Computed values

## the reaction CHOH* → COH* + H* on Ir(211)
harmonic transition-state theory on r²SCAN+rVV10//rev-vdW-DF2 results
remark: the same calculation in rev-vdW-DF2 missed its lab check on barriers
log10 of the forward rate coefficient in s⁻¹ at 200 °C: 10.4
log10 of the forward rate coefficient in s⁻¹ at 300 °C: 10.8
log10 of the forward rate coefficient in s⁻¹ at 400 °C: 11.2
log10 of the reverse rate coefficient in s⁻¹ per surface site at 300 °C, for unit coverages of the reacting species: 3.9

## pair of bare Cu(111) and, as its reference, amorphous Ta₂O₅ with 4.7 OH/nm², initial uptake of bis(cyclopentadienyl)dimethylhafnium with no inhibitor, precursor pressure of 10 Pa
transition-state theory on optB88-vdW//r²SCAN+rVV10 (no better than guessing on published processes) results
remark: r2SCAN+rVV10 missed its lab check on sticking probabilities; first steps on ideal surfaces, not a film's selectivity; one patch of a glass that a learned potential made; the limits are for a further step that takes 1 s or no time; the slab has a lower form; this approach missed its lab check on selectivity; uptake on Cu(111) may be too high; uptake on Ta2O5 may be too high
minimum log10 ratio of the uptake rate on Cu(111) to that on Ta₂O₅ at 150 °C: -11.8
minimum log10 ratio of the uptake rate on Cu(111) to that on Ta₂O₅ at 250 °C: -10.9
minimum log10 ratio of the uptake rate on Cu(111) to that on Ta₂O₅ at 350 °C: -10.1
upper limit of the common logarithm of the uptake rate on Cu(111) divided by that on Ta₂O₅, 150 °C: -6.1
upper limit of the common logarithm of the uptake rate on Cu(111) divided by that on Ta₂O₅, 250 °C: -6.1
upper limit of the common logarithm of the uptake rate on Cu(111) divided by that on Ta₂O₅, 350 °C: -6.0

## rutile TiO₂ codoped with 1 Al_Ti and 1 F_O per 8 f.u., fully strained (110) epilayer on IrO₂, lowest-energy configuration sampled, SG Cm, axes as in ideal rutile, a ≤ b
LDA results
remark: the same calculation in PBEsol on the r2SCAN+rVV10 structure missed its lab check
a-axis high-frequency permittivity ε_∞: 6.54
b-axis optical permittivity: 6.54
ε^∞_cc: 6.79

## dissociation of adsorbed MoO₂Br₂ into adsorbed MoO₂Br and Br on NH-precovered Mo(110) (10.7 NH per nm²), lateral cell area: 1.12 nm²
harmonic transition-state theory on RPBE//rev-vdW-DF2 results
remark: the layer rearranges into a higher form than its reference, and a lower one may exist; the barrier may be far too high, as the path may not begin at the reactant's lowest pose; the saddle has no imaginary mode on a rigid slab; may be too fast, as any rise to the separated fragments isn't counted
log10 of the forward rate coefficient in s⁻¹ at 200 °C: -3.3
log10 of the forward rate coefficient in s⁻¹ at 300 °C: -0.6
log10 of the forward rate coefficient in s⁻¹ at 400 °C: 1.2

## a-InGaZnO (In:Ga:Zn = 3:2:1), O atom (bonded to 1 In and 2 Ga; 3.03 Å from the defect) at an O vacancy holding one H (charge +1; as H on metal; the missing O was bonded to 3 In and 1 Ga; nearest metals Ga at 2.1 Å, In at 2.2 Å, In at 2.3 Å, In at 2.6 Å and Zn at 3.6 Å)
r2SCAN results
remark: such values missed their lab check; a learned potential made the glass
¹⁷O C_Q: 6.22 MHz
asymmetry parameter η of the electric field gradient tensor: 0.67

## gas-phase dissociation CF3OCH3⁺ → CF3O⁺ (much stretched) + CH3, parent molecule: methyl trifluoromethyl ether
ωB97M-V//ωB97X-D3(BJ) results
remark: not checked against measurements; DFT may falsely share the charge between the ion's pieces
fragmentation energy at 0 K: 5.54 eV

## the reaction SiF2N(CH3)2* → SiFN(CH3)2* + F* on Ru/Si-terminated CsCl-type RuSi(110)
harmonic transition-state theory on RPBE//rev-vdW-DF2 results
log10 of the forward rate coefficient in s⁻¹ at 200 °C: 7.1
log10 of the forward rate coefficient in s⁻¹ at 300 °C: 8.3
log10 of the forward rate coefficient in s⁻¹ at 400 °C: 9.2
log10 of the reverse rate coefficient in s⁻¹ per surface site at 300 °C, for unit coverages of the reacting species: 13.1

## vacancy-compensated ZrO₂:Y (space group Pca21, 12.5 at.% Y on a cation basis, 3.12% of O sites empty, dopants filling neighboring cation planes ⊥ c in turn), Zr₂₈Y₄O₆₂ cell at its equilibrium lattice parameters
HSE06 results
remark: the polar phase is strongly distorted
one third of the trace of the optical dielectric tensor: 4.53

## Si dangling bond (backed by two Ge and one Si) with added H near the interface of HfO2/SiO2 on Si0.75Ge0.25(001) strained to Si, 0.6 Å into Si₀.₇₅Ge₀.₂₅ from interface 4, bottom Si₀.₇₅Ge₀.₂₅ (001) face / SiO₂
r2SCAN results
remark: one site in one model; a lower structure may be missing; the same calculation in HSE06 missed its lab check
binding energy (positive if bound) relative to interstitial H 6.6 Å into the Si0.75Ge0.25 (Fermi level at the VBM of Si0.75Ge0.25): 2.25 eV
binding energy (positive if bound) relative to interstitial H 6.6 Å into the Si0.75Ge0.25 (Fermi level at mid-gap of Si0.75Ge0.25): 2.53 eV
binding energy (positive if bound) relative to interstitial H 6.6 Å into the Si0.75Ge0.25 (Fermi level at the CBM of Si0.75Ge0.25): 1.98 eV

## amorphous In-Ga-O with In:Ga = 3:1, O atom (neighbours Ga at 1.78 Å (which has 4 O), In at 2.06 Å (6 O), In at 2.08 Å (5 O)), non-defective cell, melt-quench realization 4, spectrum broadened by 1 eV, photon energies calibrated using the experimental ZnO peak
r²SCAN with a full core hole results
remark: not checked against measurements; a learned potential made the glass
O K-edge XAS peak cross-section (1st of 3 peaks): 1.02 Mb
O K-edge XAS peak cross-section (peak 2 of 3): 0.67 Mb
O K-edge XAS peak height (absolute cross section, 3rd of 3 peaks): 0.47 Mb

## amorphous SiO2 with 4.1 OH per nm², surface O atom (bonded to 2 Si, and to Ti of the adsorbate; 0.8 Å below the adsorbate-free surface's top heavy atom) beside intact adsorbed Ti(OMe)4, coverage 0.69 per nm²
r²SCAN+rVV10 results
remark: one small patch, and a learned potential made the glass; the surface is metastable, as it has a lower form
shortest O–Si bond length: 1.63 Å
length of the longest oxygen–silicon bond: 1.93 Å
d(O–Ti_ads): 2.02 Å

## amorphous In-Ga-O with In:Ga = 1:2, O atom (bonded to 2 In and 1 Ga; 3.58 Å from the defect) at interstitial H (charge -1; as a hydroxyl; nearest metals In at 2.4 Å, In at 2.7 Å, In at 2.7 Å, In at 2.8 Å and In at 3.0 Å)
LAK on r²SCAN geometries results
remark: such values missed their lab check; a learned potential made the glass; it may ionize in a larger cell; metals trap two of the electrons, and in HSE06 such forms are almost never as stable as charge +1; includes a lasting rearrangement of the glass
¹⁷O C_Q: 3.71 MHz

## reaction SnF₂(NH₂)(g) → SnF(NH₂)(g) + F(g)
CCSD(T)//ωB97X-D3(BJ) results
remark: not checked against measurements
bond cleavage energy at 0 K: 2.90 eV

## β2(2×4) reconstruction of otherwise bare GaAs(001), reaction AsH2* → AsH* + H* (decomposition of an adsorbed fragment; the group's H moves to a surface As atom that is three or more bonds from its site, and its As atom bonds to a surface Ga atom that is two bonds from its site) at a threefold atom at the trench's edge and the dimer atom that it bears (Ga-AsH2 and As-H), lateral cell area of 2.55 nm²
HSE06-D3(BJ)//r²SCAN+rVV10 results
remark: r2SCAN+rVV10 missed its lab check on barriers
E_act: 1.35 eV
reverse barrier: 0.83 eV

## amorphous In-Zn oxide (In:Zn = 1:1), O atom (neighbours Zn at 2.04 Å (which has 4 O), In at 2.15 Å (6 O), In at 2.18 Å (6 O), In at 2.41 Å (6 O)), defect-free, quenched sample 4, 1 eV broadening, energy scale calibrated to ZnO's measured peak
r²SCAN with a full core hole results
remark: not checked against measurements; a learned potential made the glass
O K-edge XAS peak cross-section (1st of 3 peaks): 1.15 Mb
O K-edge XAS peak cross-section (peak 2 of 3): 0.80 Mb
O K-edge XAS peak height (absolute cross section, 3rd of 3 peaks): 0.65 Mb

## NiSi (#62), nickel-on-silicon-site plus silicon monovacancy pair
RPBE results
remark: the same calculation in r2SCAN missed its lab check on diffusion in compounds; its lowest form is Ni vacancy plus 2 × Ni on Si's site
effective E_f of the defect in stoichiometric material at 300 °C: 2.91 eV